{"compound": "AlSb₂Ti₅", "space_group": "#140", "method": "r2SCAN, from the Fermi surface", "average plasma frequency ω_p [eV]": 2.32}